Computed values

Crystal	Symmetry	Case	Theory	Harmonic zero-point energy with H less that with D [meV]
CuAu-I ordered InGaAs2	P-4m2	vacancy of In next to interstitial H, In and Ga in alternate (001) planes (the real alloy is mostly random), charge -1, Cs symmetry, atom: the defect's H, with 1 As as neighbours	r2SCAN	58